| formula | space group | functional | remark | enthalpy of mixing ΔH_mix from the Cmcm end members Cu2O and Ag2O [meV atom⁻¹] |
|---|---|---|---|---|
| CuAgO | Cmcm | PBEsol | doubtful: the cell and its end members may not have kept one structure | -79.14 |